DFT results

N12 gives Ag substituting for Al in AlN (space group F-43m) (1 in 27) a substitution energy of 7.50 eV.

PBEsol gives SrAsH(110) (space group P2$_1$/m, No. 11) (9.5 Å thick film) an electron affinity of 2.88 eV.

PBEsol gives WAs$_2$ (space group Cmc2$_1$, No. 36) a volume of 16.8 Å³/atom.

r2SCAN gives a Sb dopant on a Ga site in MAX-phase Ta$_2$GaC (1/8 substitution) a lattice constant a of 3.129 Å, a lattice constant c of 13.55 Å, a mean distance from the doped site to its 12 nearest neighbours of 2.992 Å and a change in volume per atom of 1.387 %.

LAK gives a neutral Ac interstitial in AcHgO$_6$I (space group P312, No. 149) (27 atoms per supercell, pure elements as reference) (remark: doubtful: it includes the strain energy of another functional's geometry) a formation energy of -1.46 eV.

HSE06 predicts that K$_2$NaCdF$_6$(100) (space group I4/m, No. 87) (6.0 Å thick film) (remark: doubtful: it includes the strain energy of another functional's geometry) has a surface energy of 0.32 J/m2.

PET-OMAD-S (machine-learned potential) predicts that CdHgSSe (space group Cm, No. 8) has a shear modulus (Hill average) of 14.58 GPa, a Young's modulus (Hill average) of 40.16 GPa, a highest zone-centre vibration of the computed cell of 266.7 cm⁻¹, an energy of mixing from Hg2SSe and Cd2SSe in the R3m structure of 6.200 meV/atom, a Poisson's ratio (Hill average) of 0.377 and a longitudinal speed of sound in a polycrystal of 3.344 km/s.

SevenNet-l3i5 (machine-learned potential) predicts that Sr substituting for Ca (6-fold site) in Ca2LaRuO6 (space group Pc) (1 in 8) (remark: not the ground state) has a substitution energy of 0.85 eV.

HSE06 predicts that MnP-type RhSb(001) (6.3 Å thick film) has a density of states within about 0.2 eV of the Fermi level of 0.270 states/eV per atom.

PBEsol gives Zr$_6$N$_6$Te$_2$S (space group P$\bar{3}$1m, No. 162) a formation energy of -1.59 eV/atom.

r²SCAN+D3(BJ) gives a neutral Y vacancy in Y3AlO6 (space group R-3) (40-atom cell) a net spin moment of the cell of 3 μB and a largest spin moment on one atom of 0.543 μB.

PBEsol gives orthorhombic AgInSe$_2$(100) (3.7 Å thick film) an ionization potential of 5.61 eV.

WC predicts that a neutral Cd-site vacancy in ordered Cd$_{0.5}$Zn$_{0.5}$S (space group P$\bar{4}$m2, No. 115) (32-atom host supercell) (remark: doubtful) has a net spin moment of the cell of 0.437 μB and a largest spin moment on one atom of 0.065 μB.

DSH predicts that a N dopant on an O site (site 3 of 4) in Mg$_6$CdZnO$_8$ (space group C2/m, No. 12) (6.25% N substitution) has a computed gap between filled and empty levels of 2.873 eV, a net spin moment of the cell of 1 μB and a largest spin moment on one atom of 0.695 μB.

HSE06 gives ordered Mg$_{0.5}$Hg$_{0.5}$O(001) (space group C2/c, No. 15) (10.7 Å thick film) a mean distance to the nearest neighbour of 2.001 Å, a distance between the film's outermost nuclei of 8.578 Å and a shortest distance between two atoms of 1.982 Å.

r2SCAN predicts that B19 MoRh(001) (14.3 Å thick film) has a mean distance to the nearest neighbour of 2.696 Å, a distance between the film's outermost nuclei of 12.63 Å and a shortest distance between two atoms of 2.690 Å.